RPBE on r²SCAN geometries predicts that silicon-site iron in RuSi [#221] (remark: not checked against measurements) has a defect formation energy of dissolved Fe, chemical potentials fixed by bulk Fe and bulk Si of 0.90 eV.

r2SCAN predicts that gold-site iron in AuAl2 [#225] (remark: not checked against measurements) has a defect formation energy of dissolved Fe, chemical potentials fixed by bulk Fe and bulk Au of 1.51 eV.

r²SCAN+rVV10 on rescaled r²SCAN geometries gives boron at an interstitial site in VC [#225] (energetically preferred site, B with 4 C and 4 V neighbors, B2H6 as the B source, H2 released) (remark: not checked against measurements; run without spin, though r2SCAN would give the crystal moments) an E_sol (no ZPE) of 1.83 eV and an energy of solution corrected for zero-point vibrations using r2SCAN frequencies of 1.52 eV.

PBEsol on r²SCAN geometries predicts that interstitial Ir in Ta [P42/mnm] (remark: not checked against measurements) has a heat of solution of Ir from bulk iridium of 1.73 eV.